Calculated properties

Task: estimate the HSE06 result for Cr substituting for Cu in CuTi2Te4 [I41/amd] (1 in 4).
Answer: density of states within about 0.4 eV of the Fermi energy 0.328 states/eV per atom, electron spin polarization in an energy window around E_F 66.77 %, cell spin magnetic moment 9.474 μ_B and maximum spin magnetic moment on a single atom 3.856 μ_B

Q: What does PBEsol give for a neutral Co vacancy defect in Cu3AgCo [R3m] (35-atom cell)?
A: The density of states within about 0.4 eV of the Fermi energy is 0.613 states/eV per atom, the electron spin polarization in an energy window around E_F is -47.87 %, the cell spin magnetic moment is 9.175 μ_B and the maximum spin magnetic moment on a single atom is 1.603 μ_B.

Task: estimate the r2SCAN+SOC result for a neutral Cu vacancy (next to 12 Cu) in Ag4Cu3 [R-3m] (28-atom cell).
Answer: density of states within about 0.4 eV of the Fermi energy 0.276 states/eV per atom

Q: What does r2SCAN give for VHf2N3 [P-3m1] (remark: doubtful)?
A: The density of states within about 0.4 eV of the Fermi energy is 0.522 states/eV per atom.

Task: estimate the PBEsol result for a neutral Rh vacancy defect (7-fold site) in Au2Rh7La3 [C2/m] (36-atom cell).
Answer: density of states within about 0.4 eV of the Fermi energy 0.749 states/eV per atom

Q: What does r2SCAN+SOC give for a Li atom occupying a Zn lattice site (8-fold site) in Zn4Ca3 [C2/m] (1 in 20)?
A: The density of states within about 0.4 eV of the Fermi energy is 0.648 states/eV per atom.

Q: What does rev-vdW-DF2 give for a Sn atom occupying a Nb lattice site in C15 Cr2Nb (1 in 8)?
A: The density of states within about 0.4 eV of the Fermi energy is 0.995 states/eV per atom.

Task: estimate the r2SCAN result for a neutral Si-on-Co antisite (site 2 of 2) in Co3RuSi8 [Fmmm] (24-atom cell).
Answer: density of states within about 0.4 eV of the Fermi energy 0.289 states/eV per atom

Task: estimate the LDA result for a neutral Se vacancy in Sc10As3Se3 [P-62m] (32-atom cell).
Answer: density of states within about 0.4 eV of the Fermi energy 0.864 states/eV per atom

Task: estimate the r2SCAN result for Pt2CuGa [P4/mmm].
Answer: density of states within about 0.4 eV of the Fermi energy 0.222 states/eV per atom

Q: What does LDA give for Nb2HfB4 [Immm]?
A: The density of states within about 0.4 eV of the Fermi energy is 0.181 states/eV per atom.

Task: estimate the r2SCAN result for Zr2Nb2Ru [R3m].
Answer: density of states within about 0.4 eV of the Fermi energy 0.965 states/eV per atom and mixing enthalpy with respect to R-3m Zr4Ru and R-3m Nb4Ru 84.82 meV/atom

Task: estimate the PBEsol result for a neutral Ni vacancy in Ni2Si3 [P63/mmc] (40-atom cell).
Answer: density of states within about 0.4 eV of the Fermi energy 0.289 states/eV per atom

Q: What does optB86b-vdW give for ZrTa2MoS8 [Pmm2] (remark: doubtful: a missing or small moment may come from starting with too little spin, or none)?
A: The density of states within about 0.4 eV of the Fermi energy is 0.515 states/eV per atom and the maximum spin magnetic moment on a single atom is 0.000 μ_B.

Q: What does HSEsol give for CuCa2SrBa [P2/m]?
A: The density of states within about 0.4 eV of the Fermi energy is 0.830 states/eV per atom.

Task: estimate the r2SCAN result for a Sb atom occupying a S lattice site (next to 3 Mo) in MoTaSSe3 [P3m1] (1 in 6).
Answer: density of states within about 0.4 eV of the Fermi energy 0.470 states/eV per atom

Task: estimate the r2SCAN-L result for Al3Ru8Ti5 [P2/m].
Answer: density of states within about 0.4 eV of the Fermi energy 0.441 states/eV per atom

Task: estimate the LDA result for Zn3Pd2PtZr3 [P31m].
Answer: density of states within about 0.4 eV of the Fermi energy 0.732 states/eV per atom

Task: estimate the r2SCAN result for a La atom occupying a vanadium lattice site in B2 RuV [Pm-3m] (1 in 16).
Answer: density of states within about 0.4 eV of the Fermi energy 1.324 states/eV per atom

Task: estimate the HSE03 result for ordered Sr0.25Ca0.75Zn2 [P3m1].
Answer: density of states within about 0.4 eV of the Fermi energy 0.403 states/eV per atom

Q: What does r2SCAN+SOC give for an As atom occupying a Ge lattice site (site 1 of 2) in Si4CGe3 [P-4m2] (1 in 12)?
A: The density of states within about 0.4 eV of the Fermi energy is 0.135 states/eV per atom.

Q: What does r2SCAN+SOC give for a neutral Cu vacancy defect (site 7 of 7) in Cu14AuRh [Amm2] (48-atom cell)?
A: The density of states within about 0.4 eV of the Fermi energy is 0.378 states/eV per atom.

Q: What does PBEsol give for a Pd atom occupying a Ta lattice site in D022 tantalum trialuminide [I4/mmm] (1 in 9)?
A: The density of states within about 0.4 eV of the Fermi energy is 0.228 states/eV per atom.

Q: What does rVV10 give for a F atom occupying a Cl lattice site in ordered ZrBr1.5Cl1.5 [P-62m] (1 in 9)?
A: The density of states within about 0.4 eV of the Fermi energy is 0.627 states/eV per atom.

Q: What does PBEsol give for a Re atom occupying a Fe lattice site (next to 4 Fe and 4 Ge) in D03 Fe3Ge (1 in 24)?
A: The density of states within about 0.4 eV of the Fermi energy is 0.863 states/eV per atom, the electron spin polarization in an energy window around E_F is -3.25 %, the cell spin magnetic moment is 40.76 μ_B and the maximum spin magnetic moment on a single atom is 2.590 μ_B.

Task: estimate the r2SCAN+SOC result for a Ga atom occupying a Si lattice site (next to 4 C) in Sn2Si3C2Ge3 [I-4m2] (1 in 15).
Answer: density of states within about 0.4 eV of the Fermi energy 0.088 states/eV per atom

Q: What does PBEsol give for an Ir atom occupying a Rh lattice site in Ni4RhHf [F-43m] (1 in 4)?
A: The density of states within about 0.4 eV of the Fermi energy is 1.387 states/eV per atom.

Task: estimate the r2SCAN result for a Mo atom occupying a Ta lattice site in tantalum disilicide [P3212] (1 in 9).
Answer: density of states within about 0.4 eV of the Fermi energy 0.278 states/eV per atom

Q: What does optB88-vdW give for ScHf3Te8 [C2/m]?
A: The density of states within about 0.4 eV of the Fermi energy is 0.292 states/eV per atom.

Task: estimate the PBEsol result for a Sb atom occupying a Nb lattice site in MoNbSeTe3 [P3m1] (1 in 4).
Answer: density of states within about 0.4 eV of the Fermi energy 0.373 states/eV per atom, cell spin magnetic moment 0.000 μ_B and maximum spin magnetic moment on a single atom 0.000 μ_B

Q: What does r2SCAN give for Al7Co2Fe2 [C2/m]?
A: The density of states within about 0.4 eV of the Fermi energy is 0.361 states/eV per atom, the electron spin polarization in an energy window around E_F is -29.41 % and the maximum spin magnetic moment on a single atom is 2.050 μ_B.

Task: estimate the TM result for Pb2Ti6O [P-3m1].
Answer: density of states within about 0.4 eV of the Fermi energy 1.009 states/eV per atom